gas-phase reaction Zn(NHtBu)2 → Zn(NHtBu) + NHtBu by a collision-limit estimate on CCSD(T)//PBE0-D3(BJ) (remark: not checked against measurements) -> common logarithm of an upper bound on the high-pressure-limit rate constant in s⁻¹ at 200 °C -18.2, common logarithm of an upper bound on the high-pressure-limit rate constant in s⁻¹ at 300 °C -11.5, common logarithm of an upper bound on the high-pressure-limit rate constant in s⁻¹ at 400 °C -6.7
gas-phase reaction Mo(NtBu)2(NMe2)2 → Mo(NtBu)2(NMe2) + NMe2 by a collision-limit estimate on PBE0-D3(BJ) (remark: not checked against measurements) -> common logarithm of an upper bound on the high-pressure-limit rate constant in s⁻¹ at 200 °C -13.1, common logarithm of an upper bound on the high-pressure-limit rate constant in s⁻¹ at 300 °C -7.3, common logarithm of an upper bound on the high-pressure-limit rate constant in s⁻¹ at 400 °C -3.2
gas-phase reaction SiF3(OEt) → SiF3 + OEt by a collision-limit estimate on ωB97M-V//PBE0-D3(BJ) (remark: not checked against measurements) -> common logarithm of an upper bound on the high-pressure-limit rate constant in s⁻¹ at 200 °C -38.2, common logarithm of an upper bound on the high-pressure-limit rate constant in s⁻¹ at 300 °C -28.0, common logarithm of an upper bound on the high-pressure-limit rate constant in s⁻¹ at 400 °C -20.9
gas-phase reaction AsCl2 → AsCl + Cl by a collision-limit estimate on ωB97M(2)//PBE0-D3(BJ) (remark: not checked against measurements) -> common logarithm of an upper bound on the high-pressure-limit rate constant in s⁻¹ at 200 °C -18.0, common logarithm of an upper bound on the high-pressure-limit rate constant in s⁻¹ at 300 °C -12.2, common logarithm of an upper bound on the high-pressure-limit rate constant in s⁻¹ at 400 °C -8.0